[DFT-r2SCAN] Ni2Pt2Cu3 [#12]: elastic constant (C44) = 103 GPa, elastic constant (C55) = 60.0 GPa, elastic constant (C66) = 98.6 GPa, elastic constant (C15) = -28.0 GPa, elastic constant (C25) = -0.3 GPa, elastic constant (C35) = 24.5 GPa
[r2SCAN+rVV10] ThI2Cl2 [#12] (remark: elastically unstable): elastic constant (C44) = -1.7 GPa, elastic constant (C55) = 5.8 GPa, elastic constant (C66) = 6.7 GPa, elastic constant (C15) = -0.8 GPa, elastic constant (C25) = 1.5 GPa, elastic constant (C35) = -2.9 GPa
[DFT-r2SCAN] MgPdCuAu [Pmmm]: elastic constant (C44) = 83.9 GPa, elastic constant (C55) = 73.9 GPa, elastic constant (C66) = 64.8 GPa
[DFT-r2SCAN] La6Ir4Pd [#121]: elastic constant (C11) = 119 GPa, elastic constant (C12) = 79.2 GPa, elastic constant (C13) = 62.4 GPa, elastic constant (C33) = 104 GPa, elastic constant (C44) = 5.6 GPa, elastic constant (C66) = 17.0 GPa
[r2SCAN+U] Zn3Fe3(AsO4)4 [#14]: elastic constant (C46) = -5.7 GPa
[DFT-r2SCAN] SrMg2(AsO4)2 [#2]: elastic constant (C24) = 8.8 GPa, elastic constant (C25) = 4.2 GPa, elastic constant (C26) = 7.3 GPa, elastic constant (C34) = 5.6 GPa, elastic constant (C35) = 4.6 GPa, elastic constant (C36) = 0.7 GPa
[DFT-r2SCAN] Fe2WAl [#225]: elastic constant (C11) = 308 GPa, elastic constant (C12) = 126 GPa, elastic constant (C44) = 148 GPa
[DFT-r2SCAN] monoclinic YbO(OH): elastic constant (C46) = 12.9 GPa
[r2SCAN+rVV10] C15H11N3O3 [Cc]: elastic constant (C11) = 41.5 GPa, elastic constant (C12) = 3.3 GPa, elastic constant (C13) = 16.7 GPa, elastic constant (C22) = 27.7 GPa, elastic constant (C23) = 12.1 GPa, elastic constant (C33) = 17.9 GPa
[DFT-r2SCAN] CaLa2PdO6 [P21/c]: elastic constant (C11) = 223 GPa, elastic constant (C12) = 137 GPa, elastic constant (C13) = 94.0 GPa, elastic constant (C22) = 209 GPa, elastic constant (C23) = 90.9 GPa, elastic constant (C33) = 245 GPa
[DFT-r2SCAN] V5MoCr4 [#123]: elastic constant (C11) = 293 GPa, elastic constant (C12) = 60.8 GPa, elastic constant (C13) = 78.1 GPa, elastic constant (C33) = 286 GPa, elastic constant (C44) = 42.1 GPa, elastic constant (C66) = 51.5 GPa
[r2SCAN+rVV10] RbGdS2 [R-3m]: elastic constant (C11) = 91.8 GPa, elastic constant (C12) = 25.4 GPa, elastic constant (C13) = 27.4 GPa, elastic constant (C33) = 81.5 GPa, elastic constant (C44) = 29.3 GPa, elastic constant (C14) = 11.0 GPa
[r2SCAN+U] GaAlCrF6 [#5]: elastic constant (C46) = -3.1 GPa
[DFT-r2SCAN] Y4CoTe [#62]: elastic constant (C44) = 42.6 GPa, elastic constant (C55) = 20.7 GPa, elastic constant (C66) = 41.6 GPa
[DFT-r2SCAN] BaGeTeO6 [#149]: elastic constant (C11) = 233 GPa, elastic constant (C12) = 99.7 GPa, elastic constant (C13) = 53.9 GPa, elastic constant (C33) = 133 GPa, elastic constant (C44) = 38.4 GPa, elastic constant (C15) = -18.6 GPa
[DFT-r2SCAN] kurgantaite SrCaB5O9Cl·H2O: elastic constant (C11) = 201 GPa, elastic constant (C12) = 58.2 GPa, elastic constant (C13) = 47.1 GPa, elastic constant (C22) = 154 GPa, elastic constant (C23) = 41.7 GPa, elastic constant (C33) = 146 GPa